Simulation summary

reduced-density amorphous InGaZnO4 (ρ = 5.53 g cm⁻³), Zn atom (bonded to 4 O at 1.91 to 2.11 Å), no defects, quench #3 by HSE06 on r²SCAN geometries (remark: such values missed their lab check; a learned potential made the glass; the sign means little, as η is near 1) => ⁶⁷Zn quadrupolar coupling constant C_Q 22.4 MHz
one molecule of N2 on a pristine free-standing double layer of hexagonal SiO2 by transition-state theory on HSE06-D3(BJ) on r²SCAN+rVV10 geometries (remark: not checked against measurements; rough, by a factor of ten or more; no tunnelling) => common logarithm of the passage rate in s⁻¹ through one opening from gas at 1 bar and 25 °C -10.0, common logarithm of the passage rate in s⁻¹ through one opening from gas at 1 bar and 400 °C -1.6